{"compound": "orthorhombic AlSi2Zr2", "space_group": "Immm, no. 71", "system": "(100)-oriented surface, 5.8 Å thick film", "method": "DFT-r2SCAN", "work function φ [eV]": 4.25}
{"compound": "tetragonal CdSn3Te4", "space_group": "P4/mmm, no. 123", "system": "(110)-oriented surface, 9.3 Å thick film", "method": "DFT-r2SCAN", "remark": "doubtful", "work function φ [eV]": 4.09}
{"compound": "zirconium monotelluride (ZrTe)", "system": "(110) thin film, ~10 Å thick, outermost Te replaced by S", "method": "HISS", "work function φ [eV]": 3.45}
{"compound": "Nb4Mo", "space_group": "I4/m", "system": "(110) surface, 20.6 Å film", "method": "DFT-PBEsol", "work function φ [eV]": 3.78}
{"compound": "Mn3Si", "space_group": "Pmmn", "system": "(100) surface, 10.2 Å film", "method": "DFT-PBEsol", "remark": "doubtful", "work function φ [eV]": 4.82}
{"compound": "orthorhombic Nb5PdRu6", "space_group": "Immm, no. 71", "system": "(001)-oriented surface, 12.7 Å thick film", "method": "DFT (LDA)", "work function φ [eV]": 4.53}
{"compound": "tetragonal PdRh2Si2", "space_group": "P4/mbm, no. 127", "system": "(101)-oriented surface, 10.3 Å thick film", "method": "HISS", "work function φ [eV]": 4.80}
{"compound": "monoclinic SSe5Sn5", "space_group": "C2/m, no. 12", "system": "(010)-oriented surface, 8.7 Å thick film", "method": "WC", "work function φ [eV]": 4.71}
{"compound": "tetragonal CaSr2", "space_group": "I4/mmm, no. 139", "system": "(110)-oriented surface, 14.5 Å thick film", "method": "DFT-r2SCAN", "work function φ [eV]": 2.59}
{"compound": "D019 SnTi3", "space_group": "P63/mmc, no. 194", "system": "(10-10)-oriented surface, 10.1 Å thick film", "method": "HSEsol", "work function φ [eV]": 4.47}
{"compound": "tetragonal BiO2Zr2", "space_group": "I4/mmm, no. 139", "system": "(101)-oriented surface, 7.1 Å thick film", "method": "DFT-PBEsol", "work function φ [eV]": 2.68}
{"compound": "tetragonal Ru2Si2Yb", "space_group": "I4/mmm, no. 139", "system": "(100)-oriented surface, 8.3 Å thick film", "method": "r2SCAN+rVV10", "work function φ [eV]": 4.40}